DFT results

| Formula | Method | Remark | E_th (thermochemical, 0 K) [eV] |
|---|---|---|---|
| GeCl + Br⁻ channel of DEA to gaseous GeClBr | PBE0-D3(BJ)//ωB97X-D3(BJ) | not checked against measurements | 0.24 |